Relaxed structures from a DFT study of Ru(EtCp)2 adsorbed on bare Cu(100)

They can include metastable forms and reference structures, such as a clean host or a free molecule. Learned potentials proposed many of the starting structures, and made any amorphous part.

A slab (C14Cu64H18Ru), relaxed in r2SCAN+rVV10 with the first 32 atoms held:
97
Lattice="10.07 0 0 0 10.07 0 0 0 29" pbc="T T F"
Cu 1.259 1.259 5
Cu 3.776 1.259 5
Cu 6.294 1.259 5
Cu 8.811 1.259 5
Cu 1.259 3.776 5
Cu 3.776 3.776 5
Cu 6.294 3.776 5
Cu 8.811 3.776 5
Cu 1.259 6.294 5
Cu 3.776 6.294 5
Cu 6.294 6.294 5
Cu 8.811 6.294 5
Cu 1.259 8.811 5
Cu 3.776 8.811 5
Cu 6.294 8.811 5
Cu 8.811 8.811 5
Cu 0 0 6.78
Cu 2.518 0 6.78
Cu 5.035 0 6.78
Cu 7.553 0 6.78
Cu 0 2.518 6.78
Cu 2.518 2.518 6.78
Cu 5.035 2.518 6.78
Cu 7.553 2.518 6.78
Cu 0 5.035 6.78
Cu 2.518 5.035 6.78
Cu 5.035 5.035 6.78
Cu 7.553 5.035 6.78
Cu 0 7.553 6.78
Cu 2.518 7.553 6.78
Cu 5.035 7.553 6.78
Cu 7.553 7.553 6.78
Cu 1.256 1.258 8.574
Cu 3.77 1.259 8.566
Cu 6.298 1.26 8.568
Cu 8.817 1.259 8.572
Cu 1.256 3.77 8.566
Cu 3.781 3.783 8.582
Cu 6.29 3.784 8.586
Cu 8.816 3.774 8.569
Cu 1.255 6.294 8.563
Cu 3.787 6.293 8.587
Cu 6.288 6.296 8.593
Cu 8.811 6.298 8.573
Cu 1.254 8.819 8.567
Cu 3.781 8.805 8.58
Cu 6.292 8.803 8.584
Cu 8.812 8.814 8.574
Cu 2.519 -0.001 10.308
Cu 5.035 0.015 10.301
Cu 7.553 0.006 10.307
Cu 10.069 -0.001 10.317
Cu 0.001 2.52 10.317
Cu 2.516 2.518 10.309
Cu 5.03 2.501 10.301
Cu 7.557 2.515 10.304
Cu 0.004 5.037 10.311
Cu 2.494 5.032 10.291
Cu 7.58 5.034 10.296
Cu 0.002 7.553 10.314
Cu 2.49 7.555 10.287
Cu 5.035 7.569 10.348
Cu 7.575 7.56 10.318
Cu 5.038 5.02 10.355
H 4.157 7.552 12.493
H 7.378 3.381 12.598
H 4.177 4.843 12.621
C 5.021 6.933 12.721
H 5.03 2.602 12.807
C 5.031 5.489 12.794
C 6.306 7.402 13.157
H 6.619 8.434 13.2
C 6.315 5.074 13.3
C 6.792 3.671 13.491
C 7.093 6.261 13.5
H 2.222 5.91 13.571
C 5.679 2.655 13.691
H 6.088 1.655 13.842
H 8.117 6.284 13.844
H 0.755 5.113 14.135
H 7.497 3.649 14.328
C 1.596 5.734 14.449
H 5.055 2.918 14.548
Ru 5.3 6.331 14.778
H 1.196 6.699 14.768
H 2.7 4.058 15.233
C 2.385 5.053 15.563
H 3.069 7.958 15.689
C 3.595 5.805 16.025
C 3.777 7.226 16.048
H 1.726 4.891 16.425
C 4.786 5.224 16.575
C 5.065 7.514 16.595
H 4.961 4.166 16.708
H 5.491 8.496 16.733
C 5.691 6.273 16.923
H 6.67 6.152 17.36

A slab (C14Cu64H18Ru), relaxed in r2SCAN+rVV10 with the first 32 atoms held:
97
Lattice="10.07 0 0 0 10.07 0 0 0 29" pbc="T T F"
Cu 1.259 1.259 5
Cu 3.776 1.259 5
Cu 6.294 1.259 5
Cu 8.811 1.259 5
Cu 1.259 3.776 5
Cu 3.776 3.776 5
Cu 6.294 3.776 5
Cu 8.811 3.776 5
Cu 1.259 6.294 5
Cu 3.776 6.294 5
Cu 6.294 6.294 5
Cu 8.811 6.294 5
Cu 1.259 8.811 5
Cu 3.776 8.811 5
Cu 6.294 8.811 5
Cu 8.811 8.811 5
Cu 0 0 6.78
Cu 2.518 0 6.78
Cu 5.035 0 6.78
Cu 7.553 0 6.78
Cu 0 2.518 6.78
Cu 2.518 2.518 6.78
Cu 5.035 2.518 6.78
Cu 7.553 2.518 6.78
Cu 0 5.035 6.78
Cu 2.518 5.035 6.78
Cu 5.035 5.035 6.78
Cu 7.553 5.035 6.78
Cu 0 7.553 6.78
Cu 2.518 7.553 6.78
Cu 5.035 7.553 6.78
Cu 7.553 7.553 6.78
Cu 1.26 1.258 8.566
Cu 3.783 1.259 8.571
Cu 6.294 1.258 8.575
Cu 8.804 1.26 8.566
Cu 1.253 3.783 8.58
Cu 3.781 3.773 8.569
Cu 6.293 3.77 8.568
Cu 8.813 3.781 8.58
Cu 1.25 6.299 8.595
Cu 3.776 6.299 8.573
Cu 6.294 6.293 8.565
Cu 8.821 6.293 8.588
Cu 1.257 8.802 8.588
Cu 3.775 8.812 8.576
Cu 6.29 8.818 8.567
Cu 8.817 8.806 8.581
Cu 2.52 0.009 10.304
Cu 10.068 0.018 10.3
Cu 2.518 2.511 10.3
Cu 5.038 2.518 10.314
Cu 7.554 2.518 10.314
Cu 10.067 2.505 10.303
Cu 2.537 5.033 10.284
Cu 5.041 5.038 10.307
Cu 7.533 5.031 10.3
Cu 10.065 5.015 10.348
Cu 2.54 7.558 10.327
Cu 5.041 7.552 10.311
Cu 7.529 7.555 10.292
Cu 5.034 10.068 10.316
Cu 7.554 10.069 10.311
Cu 10.062 7.567 10.355
H 2.499 3.582 12.421
H 8.912 7.21 12.684
C 9.914 6.819 12.807
H 9.579 4.594 12.937
H 1.12 8.669 12.911
C 0.197 5.429 12.951
C 1.048 7.593 12.953
C 1.61 5.342 13.21
C 2.129 6.681 13.186
H 3.162 6.96 13.334
C 2.38 4.075 13.407
H 4.399 4.86 13.362
H 1.776 3.382 14.002
C 3.757 4.267 14.02
H 4.246 3.303 14.167
H 7.646 5.292 14.37
Ru 0.652 6.493 14.796
H 3.69 4.778 14.984
H 6.555 4.262 15.303
C 7.28 5.074 15.375
H 6.749 5.958 15.735
H 8.887 3.76 15.963
H 8.418 7.674 16.133
C 8.426 4.692 16.305
C 9.339 7.153 16.345
C 9.498 5.731 16.428
C 0.54 7.767 16.564
H 0.741 8.827 16.555
C 0.812 5.48 16.707
H 1.256 4.503 16.832
C 1.496 6.731 16.79
H 2.548 6.87 16.988
H 8.026 4.484 17.305

A slab (C14Cu64H18Ru), relaxed in r2SCAN+rVV10 with the first 32 atoms held:
97
Lattice="10.07 0 0 0 10.07 0 0 0 29" pbc="T T F"
Cu 1.259 1.259 5
Cu 3.776 1.259 5
Cu 6.294 1.259 5
Cu 8.811 1.259 5
Cu 1.259 3.776 5
Cu 3.776 3.776 5
Cu 6.294 3.776 5
Cu 8.811 3.776 5
Cu 1.259 6.294 5
Cu 3.776 6.294 5
Cu 6.294 6.294 5
Cu 8.811 6.294 5
Cu 1.259 8.811 5
Cu 3.776 8.811 5
Cu 6.294 8.811 5
Cu 8.811 8.811 5
Cu 0 0 6.78
Cu 2.518 0 6.78
Cu 5.035 0 6.78
Cu 7.553 0 6.78
Cu 0 2.518 6.78
Cu 2.518 2.518 6.78
Cu 5.035 2.518 6.78
Cu 7.553 2.518 6.78
Cu 0 5.035 6.78
Cu 2.518 5.035 6.78
Cu 5.035 5.035 6.78
Cu 7.553 5.035 6.78
Cu 0 7.553 6.78
Cu 2.518 7.553 6.78
Cu 5.035 7.553 6.78
Cu 7.553 7.553 6.78
Cu 1.258 1.258 8.575
Cu 3.772 1.259 8.568
Cu 6.294 1.261 8.567
Cu 8.817 1.259 8.569
Cu 1.257 3.768 8.567
Cu 3.779 3.776 8.575
Cu 6.295 3.784 8.582
Cu 8.808 3.779 8.579
Cu 1.258 6.293 8.567
Cu 3.783 6.292 8.585
Cu 6.295 6.294 8.594
Cu 8.802 6.294 8.583
Cu 1.259 8.816 8.569
Cu 3.776 8.813 8.573
Cu 6.298 8.809 8.579
Cu 8.809 8.81 8.578
Cu 5.034 0.013 10.303
Cu 7.554 0.012 10.306
Cu -0.001 2.519 10.313
Cu 2.519 2.514 10.312
Cu 5.034 2.509 10.304
Cu 7.553 2.507 10.306
Cu 0.009 5.035 10.303
Cu 2.505 5.023 10.297
Cu 5.021 5.023 10.331
Cu 7.561 5.024 10.334
Cu 0.01 7.553 10.303
Cu 2.507 7.554 10.302
Cu 5.028 7.578 10.309
Cu 7.563 7.567 10.335
Cu -0.001 10.068 10.313
Cu 2.52 10.068 10.314
H 3.008 7.053 12.441
H 7.805 4.802 12.792
C 7.011 5.535 12.881
C 7.176 6.961 12.924
H 8.115 7.496 12.864
H 2.767 4.649 12.978
C 5.613 5.248 13.043
H 5.177 4.26 13.078
C 5.88 7.544 13.12
C 4.906 6.491 13.209
H 5.671 8.602 13.193
C 3.433 6.671 13.392
C 2.693 5.4 13.774
H 1.632 5.601 13.928
H 3.254 7.464 14.123
H 3.105 4.961 14.687
Ru 6.36 6.269 14.827
H 4.322 8.92 15.593
H 7.686 4.194 16.397
H 8.809 6.647 16.372
C 7.165 5.133 16.506
C 7.758 6.431 16.492
H 3.37 6.716 16.477
C 4.02 8.77 16.632
H 5.027 4.504 16.728
C 5.757 5.298 16.679
C 6.715 7.393 16.657
H 6.846 8.463 16.681
H 2.999 9.136 16.748
C 5.467 6.698 16.776
C 4.119 7.3 17.02
H 4.666 9.388 17.258
H 3.872 7.19 18.083

A slab (C14Cu64H18Ru), relaxed in r2SCAN+rVV10 with the first 32 atoms held:
97
Lattice="10.07 0 0 0 10.07 0 0 0 29" pbc="T T F"
Cu 1.259 1.259 5
Cu 3.776 1.259 5
Cu 6.294 1.259 5
Cu 8.811 1.259 5
Cu 1.259 3.776 5
Cu 3.776 3.776 5
Cu 6.294 3.776 5
Cu 8.811 3.776 5
Cu 1.259 6.294 5
Cu 3.776 6.294 5
Cu 6.294 6.294 5
Cu 8.811 6.294 5
Cu 1.259 8.811 5
Cu 3.776 8.811 5
Cu 6.294 8.811 5
Cu 8.811 8.811 5
Cu 0 0 6.78
Cu 2.518 0 6.78
Cu 5.035 0 6.78
Cu 7.553 0 6.78
Cu 0 2.518 6.78
Cu 2.518 2.518 6.78
Cu 5.035 2.518 6.78
Cu 7.553 2.518 6.78
Cu 0 5.035 6.78
Cu 2.518 5.035 6.78
Cu 5.035 5.035 6.78
Cu 7.553 5.035 6.78
Cu 0 7.553 6.78
Cu 2.518 7.553 6.78
Cu 5.035 7.553 6.78
Cu 7.553 7.553 6.78
Cu 1.259 1.259 8.577
Cu 3.774 1.262 8.576
Cu 6.295 1.263 8.574
Cu 8.817 1.262 8.572
Cu 1.26 3.775 8.576
Cu 3.776 3.778 8.579
Cu 6.291 3.778 8.578
Cu 8.815 3.776 8.574
Cu 1.258 6.293 8.575
Cu 3.775 6.292 8.574
Cu 6.294 6.296 8.578
Cu 8.814 6.296 8.575
Cu 1.26 8.813 8.576
Cu 3.774 8.812 8.577
Cu 6.294 8.812 8.576
Cu 8.814 8.811 8.576
Cu -0.001 0.001 10.316
Cu 2.517 0.003 10.317
Cu 5.033 0.009 10.297
Cu 7.564 0.01 10.298
Cu 0.001 2.518 10.316
Cu 2.518 2.52 10.315
Cu 5.034 2.52 10.315
Cu 7.557 2.518 10.31
Cu 0.005 5.035 10.312
Cu 2.517 5.035 10.317
Cu 5.032 5.041 10.317
Cu 7.557 5.03 10.296
Cu 2.515 7.547 10.309
Cu 0.004 7.555 10.313
Cu 5.029 7.551 10.307
Cu 7.554 7.56 10.313
H 6.042 9.366 12.346
H 7.881 6.093 12.427
H 5.267 5.29 12.722
H 3.001 0.041 12.912
H 3.872 7.749 12.891
H 6.604 3.164 13.012
H 4.868 2.878 13.202
H 1.726 8.951 13.302
C 6.065 9.377 13.431
C 7.793 6.125 13.509
C 5.735 3.387 13.639
C 5.5 4.896 13.726
C 2.671 9.374 13.655
C 3.731 8.288 13.84
H 8.021 0.307 13.874
H 9.714 7.098 14.121
C 7.116 9.91 14.237
H 4.621 5.105 14.343
C 6.685 5.626 14.267
C 5.042 8.849 14.283
C 8.771 6.654 14.404
H 5.917 2.955 14.626
H 3.384 7.546 14.567
Ru 6.907 7.77 14.641
H 2.484 9.91 14.589
C 6.998 5.848 15.648
C 5.474 9.07 15.632
C 6.748 9.719 15.603
C 8.278 6.479 15.733
H 6.368 5.576 16.483
H 4.926 8.79 16.519
H 7.33 10.011 16.464
H 8.781 6.773 16.641

A slab (C14Cu64H18Ru), relaxed in r2SCAN+rVV10 with the first 32 atoms held:
97
Lattice="10.07 0 0 0 10.07 0 0 0 29" pbc="T T F"
Cu 1.259 1.259 5
Cu 3.776 1.259 5
Cu 6.294 1.259 5
Cu 8.811 1.259 5
Cu 1.259 3.776 5
Cu 3.776 3.776 5
Cu 6.294 3.776 5
Cu 8.811 3.776 5
Cu 1.259 6.294 5
Cu 3.776 6.294 5
Cu 6.294 6.294 5
Cu 8.811 6.294 5
Cu 1.259 8.811 5
Cu 3.776 8.811 5
Cu 6.294 8.811 5
Cu 8.811 8.811 5
Cu 0 0 6.78
Cu 2.518 0 6.78
Cu 5.035 0 6.78
Cu 7.553 0 6.78
Cu 0 2.518 6.78
Cu 2.518 2.518 6.78
Cu 5.035 2.518 6.78
Cu 7.553 2.518 6.78
Cu 0 5.035 6.78
Cu 2.518 5.035 6.78
Cu 5.035 5.035 6.78
Cu 7.553 5.035 6.78
Cu 0 7.553 6.78
Cu 2.518 7.553 6.78
Cu 5.035 7.553 6.78
Cu 7.553 7.553 6.78
Cu 8.815 1.262 8.543
Cu 1.256 3.773 8.546
Cu 1.273 1.248 8.576
Cu 3.765 1.24 8.575
Cu 6.277 1.24 8.566
Cu 3.785 3.789 8.563
Cu 6.299 3.789 8.564
Cu 8.805 3.786 8.573
Cu 1.278 6.31 8.571
Cu 3.786 6.313 8.593
Cu 6.284 6.304 8.598
Cu 8.796 6.286 8.564
Cu 1.288 8.821 8.602
Cu 3.774 8.798 8.6
Cu 6.279 8.798 8.583
Cu 8.804 8.802 8.559
Cu 10.033 0.018 10.271
Cu 0.005 2.518 10.297
Cu 5.038 2.528 10.269
Cu 7.558 2.478 10.261
Cu 2.515 2.55 10.281
Cu 0.029 5.034 10.277
Cu 2.51 5.012 10.291
Cu 7.555 5.027 10.335
Cu 10.05 7.54 10.268
Cu 7.565 10.069 10.286
Cu 5.041 0.022 10.355
Cu 2.485 0.056 10.415
Cu 5.016 5.018 10.38
Cu 2.486 7.512 10.406
Cu 5.069 7.538 10.411
Cu 7.588 7.572 10.388
Ru 6.344 6.272 12.245
C 4.551 8.048 12.353
C 4.576 9.498 12.362
H 8.009 3.799 12.46
C 3.16 7.666 12.498
C 3.235 9.961 12.509
H 5.462 0.008 12.611
H 0.35 8.112 12.563
C 2.367 8.835 12.617
H 2.954 0.91 12.747
H 5.433 2.825 12.656
H 2.833 6.665 12.754
H 0.493 9.841 12.809
H 3.49 4.348 12.985
C 7.53 4.606 13.004
H 9.149 6.154 13.088
H 5.323 7.595 13.052
C 0.944 8.879 13.082
C 8.159 5.84 13.384
C 5.305 3.362 13.609
C 6.23 4.535 13.621
H 3.219 2.822 13.829
C 3.84 3.718 13.809
C 7.252 6.551 14.212
C 6.065 5.748 14.348
H 5.629 2.663 14.393
C 0.837 8.662 14.594
H 3.677 4.25 14.749
H 7.422 7.518 14.663
H 5.184 6.027 14.908
H 1.229 7.682 14.874
H 9.865 8.718 14.916
H 1.405 9.419 15.137

A slab (C14Cu64H18Ru), relaxed in r2SCAN+rVV10 with the first 32 atoms held:
97
Lattice="10.07 0 0 0 10.07 0 0 0 29" pbc="T T F"
Cu 1.259 1.259 5
Cu 3.776 1.259 5
Cu 6.294 1.259 5
Cu 8.811 1.259 5
Cu 1.259 3.776 5
Cu 3.776 3.776 5
Cu 6.294 3.776 5
Cu 8.811 3.776 5
Cu 1.259 6.294 5
Cu 3.776 6.294 5
Cu 6.294 6.294 5
Cu 8.811 6.294 5
Cu 1.259 8.811 5
Cu 3.776 8.811 5
Cu 6.294 8.811 5
Cu 8.811 8.811 5
Cu 0 0 6.78
Cu 2.518 0 6.78
Cu 5.035 0 6.78
Cu 7.553 0 6.78
Cu 0 2.518 6.78
Cu 2.518 2.518 6.78
Cu 5.035 2.518 6.78
Cu 7.553 2.518 6.78
Cu 0 5.035 6.78
Cu 2.518 5.035 6.78
Cu 5.035 5.035 6.78
Cu 7.553 5.035 6.78
Cu 0 7.553 6.78
Cu 2.518 7.553 6.78
Cu 5.035 7.553 6.78
Cu 7.553 7.553 6.78
Cu 1.257 1.253 8.566
Cu 3.781 1.265 8.58
Cu 6.291 1.266 8.586
Cu 8.816 1.254 8.569
Cu 1.258 3.777 8.565
Cu 3.787 3.775 8.586
Cu 6.293 3.775 8.591
Cu 8.812 3.779 8.575
Cu 1.256 6.3 8.569
Cu 3.779 6.288 8.579
Cu 6.294 6.285 8.581
Cu 8.813 6.295 8.575
Cu 1.256 8.81 8.575
Cu 3.769 8.81 8.566
Cu 6.296 8.811 8.567
Cu 8.816 8.81 8.572
Cu 2.514 0.001 10.309
Cu 10.069 0.002 10.316
Cu 0.009 2.517 10.31
Cu 2.499 2.516 10.293
Cu 7.587 2.508 10.3
Cu 0.006 5.035 10.313
Cu 2.498 5.037 10.297
Cu 7.576 5.041 10.32
Cu 5.035 5.05 10.334
Cu 2.52 7.551 10.31
Cu 5.036 7.564 10.3
Cu 7.552 7.557 10.306
Cu 10.069 7.551 10.317
Cu 5.027 10.052 10.298
Cu 7.554 10.063 10.306
Cu 5.038 2.5 10.353
H 4.542 5.132 12.474
H 7.125 0.532 12.621
H 4.152 2.453 12.675
C 5.308 4.389 12.694
H 4.691 0.096 12.833
C 5.097 2.965 12.81
C 6.665 4.664 13.074
H 7.133 5.638 13.087
C 6.317 2.368 13.291
C 7.276 3.424 13.432
C 6.585 0.914 13.509
H 2.504 4.078 13.504
C 5.337 0.074 13.72
H 8.301 3.293 13.744
H 5.597 9.099 13.896
H 0.866 3.968 14.14
H 7.278 0.803 14.348
C 1.889 4.256 14.389
H 4.753 0.441 14.567
H 1.89 5.33 14.584
Ru 5.558 3.819 14.757
H 2.37 2.39 15.356
C 2.401 3.46 15.585
H 3.924 6.026 15.704
C 3.79 3.81 16.024
C 4.386 5.114 16.05
H 1.722 3.61 16.435
C 4.76 2.898 16.559
C 5.706 5.002 16.584
H 4.612 1.836 16.685
H 6.405 5.813 16.72
C 5.938 3.629 16.901
H 6.841 3.22 17.325

A slab (C14Cu64H18Ru), relaxed in rev-vdW-DF2 with the first 32 atoms held:
97
Lattice="10.204 0 0 0 10.204 0 0 0 29.3857" pbc="T T F"
Cu 1.276 1.276 5.067
Cu 3.826 1.276 5.067
Cu 6.378 1.276 5.067
Cu 8.928 1.276 5.067
Cu 1.276 3.826 5.067
Cu 3.826 3.826 5.067
Cu 6.378 3.826 5.067
Cu 8.928 3.826 5.067
Cu 1.276 6.378 5.067
Cu 3.826 6.378 5.067
Cu 6.378 6.378 5.067
Cu 8.928 6.378 5.067
Cu 1.276 8.928 5.067
Cu 3.826 8.928 5.067
Cu 6.378 8.928 5.067
Cu 8.928 8.928 5.067
Cu 0 0 6.87
Cu 2.551 0 6.87
Cu 5.102 0 6.87
Cu 7.653 0 6.87
Cu 0 2.551 6.87
Cu 2.551 2.551 6.87
Cu 5.102 2.551 6.87
Cu 7.653 2.551 6.87
Cu 0 5.102 6.87
Cu 2.551 5.102 6.87
Cu 5.102 5.102 6.87
Cu 7.653 5.102 6.87
Cu 0 7.653 6.87
Cu 2.551 7.653 6.87
Cu 5.102 7.653 6.87
Cu 7.653 7.653 6.87
Cu 1.291 1.265 8.688
Cu 3.816 1.256 8.685
Cu 6.362 1.257 8.675
Cu 8.933 1.28 8.653
Cu 1.271 3.824 8.657
Cu 3.834 3.841 8.674
Cu 6.381 3.841 8.672
Cu 8.921 3.837 8.683
Cu 1.295 6.394 8.682
Cu 3.837 6.397 8.704
Cu 6.366 6.39 8.706
Cu 8.913 6.372 8.674
Cu 1.308 8.939 8.712
Cu 3.827 8.916 8.71
Cu 6.364 8.914 8.694
Cu 8.92 8.918 8.67
Cu 7.669 0.001 10.42
Cu 10.171 0.016 10.401
Cu 7.657 2.516 10.394
Cu 0.003 2.553 10.435
Cu 2.549 2.584 10.415
Cu 5.105 2.562 10.402
Cu 0.025 5.102 10.413
Cu 2.542 5.081 10.426
Cu 10.188 7.643 10.401
Cu 5.11 0.022 10.484
Cu 2.523 0.056 10.548
Cu 5.08 5.085 10.523
Cu 7.649 5.098 10.459
Cu 2.524 7.618 10.533
Cu 5.136 7.637 10.541
Cu 7.69 7.673 10.533
Ru 6.423 6.354 12.385
C 4.617 8.162 12.489
C 4.682 9.616 12.51
H 8.042 3.842 12.642
C 3.212 7.814 12.638
C 3.349 10.114 12.674
H 0.422 8.295 12.796
C 2.45 9.008 12.784
H 5.588 10.171 12.773
H 3.098 0.942 12.922
H 5.458 2.917 12.895
H 2.861 6.816 12.907
H 0.579 10.043 12.982
H 3.524 4.48 13.194
C 7.586 4.677 13.178
H 9.251 6.197 13.205
H 5.37 7.672 13.195
C 1.034 9.081 13.28
C 8.248 5.912 13.518
C 5.342 3.486 13.84
C 6.288 4.649 13.811
C 3.876 3.863 14.037
H 3.243 2.965 14.08
C 7.364 6.666 14.343
C 6.157 5.889 14.511
H 5.663 2.802 14.649
H 7.564 7.644 14.775
C 0.958 8.92 14.805
H 3.718 4.422 14.972
H 5.285 6.2 15.084
H 1.361 7.945 15.118
H 10.119 8.987 15.15
H 1.538 9.704 15.314

A slab (C14Cu64H18Ru), relaxed in vdW-DF2 with the first 32 atoms held:
97
Lattice="10.6168 0 0 0 10.6168 0 0 0 30.5747" pbc="T T F"
Cu 1.327 1.327 5.272
Cu 3.981 1.327 5.272
Cu 6.636 1.327 5.272
Cu 9.289 1.327 5.272
Cu 1.327 3.981 5.272
Cu 3.981 3.981 5.272
Cu 6.636 3.981 5.272
Cu 9.289 3.981 5.272
Cu 1.327 6.636 5.272
Cu 3.981 6.636 5.272
Cu 6.636 6.636 5.272
Cu 9.289 6.636 5.272
Cu 1.327 9.289 5.272
Cu 3.981 9.289 5.272
Cu 6.636 9.289 5.272
Cu 9.289 9.289 5.272
Cu 0 0 7.148
Cu 2.655 0 7.148
Cu 5.308 0 7.148
Cu 7.963 0 7.148
Cu 0 2.655 7.148
Cu 2.655 2.655 7.148
Cu 5.308 2.655 7.148
Cu 7.963 2.655 7.148
Cu 0 5.308 7.148
Cu 2.655 5.308 7.148
Cu 5.308 5.308 7.148
Cu 7.963 5.308 7.148
Cu 0 7.963 7.148
Cu 2.655 7.963 7.148
Cu 5.308 7.963 7.148
Cu 7.963 7.963 7.148
Cu 1.326 1.327 9.024
Cu 6.585 1.286 9.032
Cu 9.27 1.322 8.996
Cu 1.33 3.994 8.996
Cu 3.984 3.989 8.993
Cu 6.65 3.981 9.013
Cu 9.321 3.952 8.968
Cu 9.293 6.625 9.022
Cu 1.351 6.662 9.009
Cu 4.012 6.667 9.034
Cu 9.284 9.285 8.994
Cu 3.95 1.297 9.059
Cu 6.669 6.62 9.145
Cu 1.366 9.334 9.072
Cu 3.967 9.329 9.098
Cu 6.584 9.282 9.074
Cu 7.924 0.009 10.842
Cu 10.514 0.019 10.8
Cu 7.962 2.58 10.822
Cu 5.311 2.672 10.786
Cu 10.6 2.667 10.82
Cu 2.636 2.756 10.793
Cu 8.133 5.128 10.826
Cu 0.075 5.303 10.831
Cu 2.653 5.34 10.835
Cu 0.024 7.954 10.797
Cu 5.237 5.239 10.908
Cu 2.659 7.954 10.868
Cu 8.057 8.056 10.911
Cu 5.256 0.032 11.008
Cu 2.511 0.135 11.029
Cu 5.307 7.942 10.951
Ru 6.841 6.465 12.473
C 2.826 0.454 13.225
C 4.282 0.387 13.254
H 4.933 1.247 13.321
H 2.263 1.37 13.366
H 0.22 10.15 13.449
H 0.633 8.444 13.472
H 3.616 5.042 13.594
C 4.638 9.67 13.569
C 2.33 9.767 13.568
C 3.447 8.91 13.725
H 5.646 9.31 13.689
H 5.541 3.401 13.897
H 8.201 4.16 13.885
C 0.898 9.418 13.905
H 9.449 6.554 13.959
H 3.389 7.857 13.961
C 7.735 5.111 14.095
C 8.4 6.381 14.139
C 6.346 5.302 14.421
C 7.423 7.375 14.481
C 5.344 4.19 14.63
C 3.861 4.602 14.565
H 7.613 8.428 14.616
H 3.221 3.728 14.711
C 6.162 6.709 14.652
H 5.239 7.183 14.94
H 3.613 5.329 15.343
C 0.637 9.372 15.432
H 5.542 3.744 15.615
H 10.208 9.127 15.637
H 1.265 8.618 15.911
H 0.859 10.338 15.892
